compound; symmetry; system; method; result
Ba₂SrPbO; No. 123; +1.2% equibiaxial strain in (001); PET-MAD-S 1.6 (machine-learned potential); minimum optical phonon frequency ω_min at the Γ point (imaginary modes negative) 49.97 1/cm
ordered PtSe₁.₂₅Te₀.₇₅; No. 156; ε_[11̄00] = +3%, uniaxial; PBE+D3(BJ); "lattice parameter a 3.966 Å; unit cell dimension c 19.30 Å; density 10.03 g/cm^3; mean nearest-neighbor separation 2.595 Å; distance from tellurium to the closest atom in its first coordination shell 2.640 Å; longest Te–neighbour distance in the first coordination sphere 2.693 Å"
TaCo₄Al; No. 164; ferromagnetically ordered; DFT-PBEsol; "DOS within ~0.4 eV of EF 1.211 states/eV per atom; spin polarisation near the Fermi level -14.28 %; max. atomic spin moment ms 0.910 Bohr magnetons"
Ca₂HfRuO₆; No. 12; lattice parameters set to Sr₂HfRuO₆ values; HSEsol; max. atomic spin moment ms 1.256 Bohr magnetons
TiSnS₄; -; atomically thin sheet; hybrid DFT (HSE06); E_vac − E_CBM 6.17 eV
Sr2AlTaO6; I4/m; -; DFT-PBEsol; cell volume per atom 11.8 Å^3/atom
VAg₄Cd; No. 36; -; DFT-PBE; "lattice parameter a 5.650 Å; b-axis length 9.384 Å; unit cell dimension c 8.422 Å"
ScIn2GaN4; Cmmm; +1.2% biaxial strain in the (001) plane; CHGNet 0.3.0+D3(BJ) (machine-learned potential); "strain-induced change in total energy 1.615 meV per atom; direction-averaged in-plane stress σip (positive for tension) 1.850 GPa"